First-principles data

1. Li₂Ba₂BiSb (space group Imma, orthorhombic), (001) in-plane biaxial strain of -2%: MACE-MPA-0 (machine-learned potential) energy difference ΔE with respect to the unstrained lattice 5.048 meV per atom, mean in-plane stress σ∥ (positive = tensile) -1.282 GPa